Computed values

CuS (cupric sulfide) (space group P42/mmc) was studied in SCAN, where its D(E) averaged from about 0.2 eV below to about 0.2 eV above E_F equals 0.380 states/eV per atom and its average Fermi velocity equals 6.391 10⁵ m/s.

IrCu2Al3 (space group Fmm2) (at 1.5 GPa) was studied in GGA-PBEsol, where its D(E) averaged from about 0.2 eV below to about 0.2 eV above E_F equals 0.323 states/eV per atom.